* InGaZnO4 (space group P2/m, no. 10), substitutional N impurity at the O site complexed with a vacant O site (N_{O}–Va_{O}), ordered cation sublattice, sites O(2 Ga + 2 Zn, d̄ = 2.03 Å) and O(3 In + 1 Zn, d̄ = 2.12 Å), M = 0 μB at q = +3 and 1 μB at q = +2: hybrid DFT (HSE06) (remark: one charge is never the lowest (negative U); a lower electronic state was found; the pair isn't bound at some charges; an unsure charge correction; one vibration describes it poorly; from an extrapolated curve; such barriers missed their lab check, and real ones can be far lower) classical capture barrier from the configuration-coordinate curves (electron capture at charge +3) 0.78 eV
* amorphous SiO2 with 4.1×10¹⁴ OH/cm², reaction [C2H2N3]* + HfCp(NMe2)3 → NMe2* + [C2H2N3]Hf(C5H5)(NMe2)2 (HfCp(NMe2)3 = (cyclopentadienyl)tris(dimethylamido)hafnium) at a full inhibitor layer of 1,2,4-triazole (bound by triazole + OH* → C2H2N3* + H2O; 3.4 per nm²), less one molecule per cell,, 1.45 nm² supercell: r2SCAN+rVV10 (remark: an unconfirmed saddle; one patch of a glass that a learned potential made; the slab has a lower form) reacting Hf-N distance at the transition state (shorter of two) 2.19 Å, reacting Hf-N distance at the transition state (longer of two) 3.91 Å, reacting N-Si distance at the transition state (shorter of two) 1.77 Å, reacting N-Si distance at the transition state (longer of two) 2.63 Å